formula & symmetry & system & theory & remark & result \\
\hline
InAlN$_{2}$ & Pna2$_{1}$, #33 & vacancy-mediated Al self-diffusion, ion charge: 3, path: the easiest that leads in all three directions & r²SCAN on a learned potential's paths & - & migration barrier in all three directions 3.26 eV \\
AgAlSeS & Cc & Si on Al's site, in the growth that favours it most & r²SCAN with HSE06 band edges & - & formation energy with Fermi level at valence band top (charge +1) -0.73 eV; formation energy with Fermi level at valence band top (charge -1) 4.13 eV \\
Ca5Se4S & Immm & (105) surface, ending in Ca5Se4S over Ca5Se4S, from the bulk band edges & DFT-HSE06 & - & ionization energy 5.2 eV \\
CaPd$_{2}$P$_{2}$ & I4/mmm, #139 & (101) facet, terminated by Ca over Pd and, on the other side, terminated by Pd over P & DFT-r2SCAN & - & mean surface energy 1.05 J/m²; mean tensile surface stress averaged over directions 0.9 N/m \\
cubic HfV$_{2}$O$_{7}$ & Pa-3, #205 & F dopant on an O site, site 24d at 0.06 0.7 0.41, in the growth that favours it most & r²SCAN with HSE06 band edges & further charges may be stable & formation energy with Fermi level in mid gap -0.29 eV \\
BaAg$_{2}$SnSeS$_{3}$ & P1, #1 & self-localized electron & r²SCAN+rVV10 & no self-trapped carrier was found & trapping energy 0.00 eV \\
La$_{3}$AgSiSe$_{7}$ & P6$_{3}$, #173 & La on the Ag site, in the growth that favours it most & r²SCAN with HSE06 band edges & further charges may be stable & formation energy with Fermi level at valence band top (charge +2) -0.53 eV \\
Cd$_{2}$(SO$_{4}$)(OH)$_{2}$ & C2/c, #15 & vacancy on the O sublattice, site 8f at 0.18 0.13 0.8 & r²SCAN with HSE06 band edges & further charges may be stable & transition level above valence band (+2/0) 2.15 eV; transition level below conduction band (+2/0) 2.42 eV \\
krieselite (Al$_{2}$GeO$_{4}$F$_{2}$) & - & S dopant on a F site, in the growth that favours it most & r²SCAN with HSE06 band edges & further charges may be stable & formation energy with Fermi level in mid gap 3.73 eV \\
Ca4PdN2 & Cmcm & Ca vacancy, site 8f at 0 0.26 0.6, in the growth that favours it most & r²SCAN with HSE06 band edges & further charges may be stable & formation energy with Fermi level in mid gap 2.02 eV \\
SrTiSiO$_{5}$ & C2/c, #15 & H interstitial & DFT-HSE06 & further charges may be stable & transition level above valence band (+1/0) 3.95 eV; transition level below conduction band (+1/0) 0.57 eV \\
BaSr2O3 & P-3m1 & (10-11) surface, ending in half a plane of Ba over O, from the bulk band edges & DFT-r2SCAN & - & electron affinity 0.1 eV \\
Ca$_{4}$Ta$_{2}$O$_{9}$ & P2$_{1}$/c, #14 & (10-2) facet, terminated by 2 O over O, from the bulk band edges & DFT-HSE06 & - & electron affinity 1.7 eV \\
Li$_{4}$GeO$_{4}$ & Cmcm, #63 & O self-interstitial & r²SCAN with HSE06 band edges & further charges may be stable & zero phonon line (hole capture at charge -2) 3.63 eV; relaxation energy (hole capture at charge -2) 1.31 eV; mean phonon energy (hole capture at charge -2) 48 meV; lower bound on the Huang Rhys factor (hole capture at charge -2) 27.5; classical barrier to nonradiative capture (hole capture at charge -2) 1.03 eV; emission peak if radiative (hole capture at charge -2) 2.32 eV \\
rhombohedral BaBiO3 & R-3 & Bi vacancy, site 3b at 0 0 0.5, in the growth that favours it most & r²SCAN with HSE06 band edges & further charges may be stable & formation energy with Fermi level at valence band top (charge +1) 2.57 eV; formation energy with Fermi level at valence band top (charge -1) 2.02 eV \\
Sc$_{4}$GeSe$_{3}$ & I4/mmm, #139 & (100) facet, terminated by Sc$_{4}$GeSe$_{3}$ over Sc$_{4}$GeSe$_{3}$ & DFT-r2SCAN & - & tensile surface stress averaged over directions 1.6 N/m \\
CuGaSeS & I2$_{1}$2$_{1}$2$_{1}$, #24 & (101) facet, terminated by Se over Ga and, on the other side, terminated by Cu over S & DFT-r2SCAN & - & mean surface energy 0.51 J/m²; mean tensile surface stress averaged over directions -0.1 N/m \\
orthorhombic perovskite SrSnO$_{3}$ & Pnma, #62 & H interstitial & DD-RSH-CAM & - & transition level above valence band (+1/0) 4.83 eV; transition level below conduction band (+1/0) 0.02 eV \\
Ba$_{2}$Mn$_{2}$Sb$_{2}$O & P6$_{3}$/mmc, #194 & (0001) facet, terminated by BaO over Mn and, on the other side, terminated by Mn over Sb & r²SCAN+rVV10 & - & mean surface energy 0.88 J/m²; mean tensile surface stress averaged over directions 1.3 N/m \\
Sr$_{2}$CaBN$_{3}$ & P4/mmm, #123 & H interstitial & DFT-HSE06 & - & transition level above valence band (+1/0) 1.70 eV; transition level below conduction band (+1/0) 0.00 eV \\
wurtzite AlN & P63mc & Li on Al's site next to Sc on Al's site & DFT-HSE06 & - & binding energy (positive if they attract) (Fermi level at the valence band's top) 0.06 eV; binding energy (positive if they attract) (Fermi level at mid-gap) 0.13 eV; binding energy (positive if they attract) (Fermi level at the conduction band's bottom) 0.13 eV; binding energy (positive if they attract) (between neutral defects) 0.10 eV \\
MgZn$_{3}$O$_{4}$ & Cm, #8 & vacancy on the Mg sublattice & r²SCAN with HSE06 band edges & further charges may be stable & unpaired electrons (charge +2) 2; unpaired electrons (charge -1) 1; unpaired electrons (charge -2) 0.00 \\
Ta$_{2}$CTeSe & P3m1, #156 & - & r²SCAN+rVV10 & - & layer thickness between outermost nuclei 6.03 Å; layer strain when freed 0.0 %; layer spacing in the crystal 9.38 Å; shortest contact between layers 3.87 Å \\
ferroelectric LiTaO$_{3}$ & - & Zr dopant on a Li site & r²SCAN with HSE06 band edges & - & unpaired electrons (charge +3) 0.00; unpaired electrons (charge +2) 1; unpaired electrons (charge +1) 0.00 \\
Y2Bi2O7 & P21 & (001) surface, ending in O over Bi, from the bulk band edges & DFT-r2SCAN & - & electron affinity 4.2 eV \\
TaRu$_{7}$ & P-6m2, #187 & interchange of one Ru atom and one Ta atom, charge: 0 & DFT-r2SCAN & - & energy to exchange two nearby atoms -0.22 eV \\
Cs$_{2}$AgBiBr$_{6}$ & Fm-3m, #225 & (100) facet, terminated by half a plane of Cs$_{2}$Br$_{2}$ over AgBiBr$_{4}$ & r²SCAN+rVV10 & - & surface energy 0.3 J/m2 \\
EuPdGa$_{3}$ & Cmcm, #63 & (101) facet, terminated by Ga over EuPdGa & DFT-r2SCAN & - & work function 4.0 eV \\
BiZn$_{2}$SbO$_{6}$ & R3, #146 & (11-20) facet, terminated by O over 2 O and BiZn$_{2}$Sb, from the bulk band edges & DFT-r2SCAN & - & ionization energy 6.7 eV \\
GeSi7 & P-43m & (110) surface, ending in GeSi3 over 4 Si, from the bulk band edges & DFT-r2SCAN & - & electron affinity 4.6 eV \\
pyrochlore Sc2Si2O7 & Fd-3m & Sc vacancy & r²SCAN with HSE06 band edges & - & transition level above valence band (-2/-3) 1.57 eV; transition level below conduction band (-2/-3) 4.11 eV \\
celestine (SrSO$_{4}$) & - & (100) facet, terminated by O over Sr, from the bulk band edges & DFT-HSE06 & - & electron affinity -1.0 eV \\